Simulation summary

When the (0 0 1) surface plane of CrCoP (Pnma, orthorhombic) (t$_{film}$ = 13.1 Å) is calculated with PBEsol+DMFT, the largest long-lived d-shell local moment in the paramagnetic state is 3.488 μB and the largest equal-time local magnetic moment of any d shell is 3.732 μB. When the (1 0 0) surface plane of CoPd$_3$ (I4/mmm, tetragonal) (t$_{film}$ = 3.8 Å) is calculated with PBEsol+DMFT, the largest long-lived d-shell local moment in the paramagnetic state is 1.958 μB and the largest equal-time local magnetic moment of any d shell is 2.062 μB. When CrMoRu$_6$Al$_4$ (Amm2, orthorhombic) is calculated with PBEsol+DMFT, the largest long-lived d-shell local moment in the paramagnetic state is 1.702 μB, the largest equal-time local magnetic moment of any d shell is 2.497 μB and the quasiparticle mass enhancement 1/Z is 2.249. We ran PBEsol+DMFT on RhNi$_4$ (I4/m, tetragonal) and found that its largest long-lived d-shell local moment in the paramagnetic state is 0.275 μB, its largest equal-time local magnetic moment of any d shell is 1.235 μB and its quasiparticle mass enhancement 1/Z is 1.901. When the (10$\bar{1}$1) surface plane of Co$_2$Cu$_2$Al (R$\bar{3}$m, rhombohedral) (t$_{film}$ = 6.6 Å) is calculated with PBEsol+DMFT, the largest long-lived d-shell local moment in the paramagnetic state is 1.094 μB, the largest equal-time local magnetic moment of any d shell is 1.657 μB and the quasiparticle mass enhancement 1/Z is 2.355. When the (0001) surface plane of Fe$_7$Ni$_2$ (P$\bar{3}$m1, trigonal) (t$_{film}$ = 14.6 Å) is calculated with PBEsol+DMFT, the largest long-lived d-shell local moment in the paramagnetic state is 2.677 μB and the largest equal-time local magnetic moment of any d shell is 2.846 μB. When NbPd$_3$ (P6$_3$/mmc, hexagonal) is calculated with PBEsol+DMFT, the largest long-lived d-shell local moment in the paramagnetic state is 0.187 μB, the largest equal-time local magnetic moment of any d shell is 1.774 μB and the quasiparticle mass enhancement 1/Z is 1.146. We ran PBEsol+DMFT on a Cr substitutional on Hf (CrHf) in hexagonal hafnium diboride (25% Cr doping) and found that its largest long-lived d-shell local moment in the paramagnetic state is 0.968 μB and its largest equal-time local magnetic moment of any d shell is 2.186 μB. We ran PBEsol+DMFT on Pd substituting for Ni (site 1 of 5) in Cr3Ni12Zn (P4/mmm) (8.33% Pd) and found that its largest long-lived d-shell local moment in the paramagnetic state is 3.770 μB and its largest equal-time local magnetic moment of any d shell is 3.955 μB. When a neutral Cr monovacancy (VCr) in Zr$_3$Cr$_2$N$_5$ (C2/m, monoclinic) (calculated in a cell of 30 atoms) is calculated with PBEsol+DMFT, the largest long-lived d-shell local moment in the paramagnetic state is 2.610 μB and the largest equal-time local magnetic moment of any d shell is 2.890 μB. We ran PBEsol+DMFT on the (0 1 0) surface plane of VWAsP (Pmn2$_1$, orthorhombic) (t$_{film}$ = 11.4 Å) and found that its largest long-lived d-shell local moment in the paramagnetic state is 0.224 μB, its largest equal-time local magnetic moment of any d shell is 1.895 μB and its quasiparticle mass enhancement 1/Z is 1.144. We ran PBEsol+DMFT on a Co substitutional on Cu (CoCu) in Ni$_2$CuIn$_2$ (P$\bar{3}$m1, trigonal) (site fraction 1/6) and found that its largest long-lived d-shell local moment in the paramagnetic state is 1.630 μB and its largest equal-time local magnetic moment of any d shell is 1.857 μB. When a neutral Rh monovacancy (VRh) (site 2 of 5) in CrFeRh$_{14}$ (P4/mmm, tetragonal) (calculated in a cell of 32 atoms) is calculated with PBEsol+DMFT, the largest long-lived d-shell local moment in the paramagnetic state is 2.443 μB and the largest equal-time local magnetic moment of any d shell is 2.771 μB. When BaLa2MnS5 (I4/mcm) is calculated with PBEsol+DMFT (remark: not the ground state), the largest long-lived d-shell local moment in the paramagnetic state is 4.557 μB and the largest equal-time local magnetic moment of any d shell is 4.606 μB. When ordered VMoS$_2$Te$_{1.5}$Se$_{0.5}$ (Pm, monoclinic) is calculated with PBEsol+DMFT, the largest long-lived d-shell local moment in the paramagnetic state is 0.653 μB, the largest equal-time local magnetic moment of any d shell is 1.904 μB and the quasiparticle mass enhancement 1/Z is 1.599. We ran PBEsol+DMFT on MnIr$_{11}$Sn$_{12}$ (P$\bar{3}$1m, trigonal) and found that its largest long-lived d-shell local moment in the paramagnetic state is 3.494 μB and its largest equal-time local magnetic moment of any d shell is 3.635 μB. When a sheet of MoSn4S10 (C2/m) (1 layer) is calculated with PBEsol+DMFT, the largest long-lived d-shell local moment in the paramagnetic state is 1.487 μB and the largest equal-time local magnetic moment of any d shell is 2.199 μB. When CrGaAl$_2$ (I4/mmm, tetragonal) is calculated with PBEsol+DMFT, the largest long-lived d-shell local moment in the paramagnetic state is 1.656 μB and the largest equal-time local magnetic moment of any d shell is 2.480 μB. When a neutral Cr monovacancy (VCr) in Y$_2$CrAgC (P4/mmm, tetragonal) (calculated in a cell of 30 atoms) is calculated with PBEsol+DMFT, the largest long-lived d-shell local moment in the paramagnetic state is 2.717 μB and the largest equal-time local magnetic moment of any d shell is 3.119 μB. We ran PBEsol+DMFT on the (0 1 0) surface plane of V$_2$Se$_3$ (P2$_1$/m, monoclinic) (t$_{film}$ = 6.5 Å) and found that its largest long-lived d-shell local moment in the paramagnetic state is 0.683 μB, its largest equal-time local magnetic moment of any d shell is 1.987 μB and its quasiparticle mass enhancement 1/Z is 1.693. When D019 WCo$_3$ is calculated with PBEsol+DMFT, the largest long-lived d-shell local moment in the paramagnetic state is 0.227 μB, the largest equal-time local magnetic moment of any d shell is 1.462 μB and the quasiparticle mass enhancement 1/Z is 1.530. We ran PBEsol+DMFT on RbCrCl3 (P-1) (remark: not the ground state) and found that its largest long-lived d-shell local moment in the paramagnetic state is 3.937 μB and its largest equal-time local magnetic moment of any d shell is 3.991 μB. When La$_2$Cu$_9$Mn$_3$As$_7$ (P$\bar{6}$, hexagonal) is calculated with PBEsol+DMFT (remark: not the ground state), the largest long-lived d-shell local moment in the paramagnetic state is 3.670 μB and the largest equal-time local magnetic moment of any d shell is 3.785 μB. When NbCo$_2$Ni$_2$Ag (Imm2, orthorhombic) is calculated with PBEsol+DMFT, the largest long-lived d-shell local moment in the paramagnetic state is 0.394 μB, the largest equal-time local magnetic moment of any d shell is 1.761 μB and the quasiparticle mass enhancement 1/Z is 1.624. We ran PBEsol+DMFT on a Cr substitutional on Mn (CrMn) in barium manganese fluoride (Cmc2$_1$, orthorhombic) (site fraction 1/4) (remark: not the ground state) and found that its largest long-lived d-shell local moment in the paramagnetic state is 4.922 μB and its largest equal-time local magnetic moment of any d shell is 4.929 μB. When an Ag substitutional on Nb (AgNb) in Heusler NbCo$_2$Al (site fraction 1/8) is calculated with PBEsol+DMFT, the largest long-lived d-shell local moment in the paramagnetic state is 0.563 μB and the largest equal-time local magnetic moment of any d shell is 1.706 μB. We ran PBEsol+DMFT on the (101) surface of Fe2Al (I4/mmm) (13.6 Å film) and found that its largest long-lived d-shell local moment in the paramagnetic state is 2.587 μB and its largest equal-time local magnetic moment of any d shell is 2.755 μB. When the (11$\bar{2}$0) surface plane of NiBiTe (P3m1, trigonal) (t$_{film}$ = 4.0 Å) is calculated with PBEsol+DMFT, the largest long-lived d-shell local moment in the paramagnetic state is 0.163 μB, the largest equal-time local magnetic moment of any d shell is 0.984 μB and the quasiparticle mass enhancement 1/Z is 1.379. We ran PBEsol+DMFT on CaMnRuP$_2$ (F222, orthorhombic) and found that its largest long-lived d-shell local moment in the paramagnetic state is 0.948 μB, its largest equal-time local magnetic moment of any d shell is 2.087 μB and its quasiparticle mass enhancement 1/Z is 1.820. When Ni substituting for Cu in Cu2FeGeSe4 (Fmm2) (1 in 8) is calculated with PBEsol+DMFT, the largest long-lived d-shell local moment in the paramagnetic state is 2.978 μB and the largest equal-time local magnetic moment of any d shell is 3.092 μB. When Ag$_2$FeGeSe$_4$ (Pmn2$_1$, orthorhombic) is calculated with PBEsol+DMFT, the largest long-lived d-shell local moment in the paramagnetic state is 3.791 μB and the largest equal-time local magnetic moment of any d shell is 3.851 μB. When Cs$_2$PdS$_2$ (Immm, orthorhombic) is calculated with PBEsol+DMFT, the largest long-lived d-shell local moment in the paramagnetic state is 0.031 μB and the largest equal-time local magnetic moment of any d shell is 0.789 μB.